DFT results

PBE0-D3(BJ) predicts that the gas-phase reaction Y(iBu)3 → Y(iBu)2 + iBu has a reactant Y-C distance to the leaving group of 2.353 angstrom, a total Wiberg-Mayer bond index to the leaving ligand of 0.71, an inverse compliance constant of the breaking bond of 143 N/m, a net charge on the dissociating ligand in the undissociated reactant from Bader analysis of -0.65 e and a vertical electronic dissociation energy (unrelaxed fragments) of 321 kJ/mol.